| Compound | Symmetry | Theory | Remark | Mixing enthalpy (reference states: Ta and Ti, both in space group Im-3m) [meV/atom] |
|---|---|---|---|---|
| TaTi | Pm-3m | DFT (PBEsol) | doubtful: it includes the strain energy of another functional's geometry | 52.49 |